Computed values

r2SCAN+rVV10 gives a bilayer of H-WSTe (S-W-Te from the bottom) with its upper layer shifted 5/6 of the cell's long diagonal from AbA AcA stacking (sites lettered from the bottom, anions in capitals, AbA BaB is at 1/3) (remark: not checked against measurements; rough, as the gap is nearly or fully closed) a total energy referenced to the AbA BaB-stacked structure of 54.73 meV per unit cell, a distance from the top atomic plane of the lower layer to the bottom atomic plane of the upper layer of 3.693 Å and a ΔV (top vacuum − bottom vacuum) of 2729.4 mV.